DFT results

With r²SCAN, we obtain for Ca2ScVO6 (P21/c) an energy above the convex hull of 59 meV per atom, an atomization energy per atom of 6.23 eV atom⁻¹ and a density ρ of 3.97 g/cm³.